Simulation summary

DFT-PBE gives Li16Ta2N8O (R-3, no. 148) (-0.75% biaxial strain in the (0001) plane) an effective mass of electrons of 0.80 m₀.

DFT-PBE predicts that ordered Hf0.25Ti0.25Zr0.5O2 (I-42m, no. 121) (+0.75% uniaxial strain along [001]) has an effective mass of electrons of 2.96 m₀.

DFT-PBEsol predicts that ordered ZnGe0.5Si0.5N2 (Pc, no. 7) (-3% biaxial strain in the (010) plane) has an effective mass of electrons of 0.28 m₀.

DFT-PBE gives orthorhombic ZnGeN2 (Pna21) (+2.4% biaxial strain in the (010) plane) an effective mass of electrons of 0.15 m₀.

WC gives wurtzite CdSe an effective mass of electrons of 0.05 m₀. Experiment gives it an electron mass of 0.13 m_e (at Γ).

PBE+D3(BJ)-ATM gives InGaAl2N4 (P-6m2) an effective mass of electrons of 0.17 m₀.

DFT (LDA) gives Ga2AlN3 (Cmc21, no. 36) (-2.4% biaxial strain in the (001) plane, other dimensions held) an effective mass of electrons of 0.25 m₀.

DFT-r2SCAN predicts that ordered Sn0.5Si0.5O2 (F-43m, no. 216) has an effective mass of electrons of 0.51 m₀.

DFT-PBEsol predicts that ordered Ba0.5Sr0.5ZrO3 (Amm2, no. 38) (+2.4% uniaxial strain along [001]) has an effective mass of electrons of 0.53 m₀.

DFT-PBE gives monoclinic ZrO2 (P21/c, no. 14) an effective mass of electrons of 1.67 m₀.

DFT-PBE predicts that Cs2S3 (Cmc21, no. 36) has an effective mass of electrons of 0.71 m₀.

DFT-PBEsol gives PbZrO2Se (P4/mmm) (at 2.5 GPa) an effective mass of electrons of 0.13 m₀.

DFT-PBEsol gives Na3V6N11 (P4bm) (at 4 GPa) an effective mass of electrons of 1.41 m₀.

DFT-PBE predicts that Cs3KRb2Cl3Br3 (Cmm2) (+3.6% biaxial strain in the (010) plane) has an effective mass of electrons of 0.36 m₀.

SCAN predicts that Ge2STe (Pm) (+1.6% biaxial strain in the (100) plane) has an effective mass of electrons of 0.27 m₀.

DFT-PBEsol predicts that LaAlP2 (P3m1) has an effective mass of electrons of 0.18 m₀.